Computed values

Q: What does r2SCAN+rVV10 give for the bismuth zinc oxide Bi₂ZnO₄ (space group C2/m)?
A: The formation enthalpy is -1.4 eV atom⁻¹.

Q: What does r²SCAN give for RbBS₃ (space group P2₁/c)?
A: The formation enthalpy is -0.8 eV atom⁻¹.

Q: What does r2SCAN+U give for Li₂GeVO₅ (space group P4/nmm)?
A: The formation enthalpy is -2.3 eV atom⁻¹.

Q: What does r²SCAN give for the strontium molybdenum oxide Sr₂MoO₅ (space group P1)?
A: The formation enthalpy is -2.8 eV atom⁻¹.

Q: What does r2SCAN+rVV10 give for Ag₂HgGeTeS₃ (space group Cm)?
A: The formation enthalpy is -0.2 eV atom⁻¹.

Task: estimate the r²SCAN result for the strontium scandium rhodium oxide Sr₃ScRhO₆ (space group R3̄c).
Answer: formation enthalpy -2.8 eV atom⁻¹

Q: What does r²SCAN give for LiSm2OsO6 (space group P21/c)?
A: The formation enthalpy is -2.7 eV atom⁻¹.

Task: estimate the r²SCAN result for the lanthanum copper oxide LaCu₇O₁₂ (space group Im3̄).
Answer: formation enthalpy -1.0 eV atom⁻¹

Task: estimate the r²SCAN result for alpha-barium aluminum pentafluoride.
Answer: formation enthalpy -4.1 eV atom⁻¹

Task: estimate the r2SCAN+rVV10 result for diarsenic pentasulfide (space group Fdd2).
Answer: formation enthalpy -0.1 eV atom⁻¹
Experimentally, As2S5 (amorphous) has a formation enthalpy of -146 kJ/mol (298.15 K).

Task: estimate the r2SCAN+rVV10 result for Dy6FeTe2 (space group P-62m).
Answer: formation enthalpy -0.7 eV atom⁻¹

Q: What does r²SCAN give for NaInCr₂O₈·2H₂O (space group C2/m)?
A: The formation enthalpy is -1.6 eV atom⁻¹.

Q: What does r²SCAN give for NaLi2BP2O8 (space group P-1)?
A: The formation enthalpy is -2.5 eV atom⁻¹.

Task: estimate the r²SCAN result for the lanthanum palladium oxide LaPd₂O₄ (space group I4₁/a).
Answer: formation enthalpy -1.8 eV atom⁻¹

Q: What does r²SCAN give for Li6O(PO4)Br (space group F-43m)?
A: The formation enthalpy is -2.3 eV atom⁻¹.

Task: estimate the r2SCAN+U result for the gallium chromium fluoride GaCrF₆ (space group R3̄).
Answer: formation enthalpy -3.0 eV atom⁻¹